Calculated properties

- tetragonal TiAu₂ (I4/mmm, No. 139): DFT (r2SCAN) M_tot per cell 4.994 Bohr magnetons, highest spin moment of any atom 0.489 Bohr magnetons